formula  space group  method  result
La$_3$RuI$_3$  P2$_1$/m, monoclinic  HSE06+D3  magnetic moment 0.0 μB per atom
ordered Mg$_{0.4}$Zn$_{0.6}$Pt  Pmmm, orthorhombic  r2SCAN  volume 15 Å³ per atom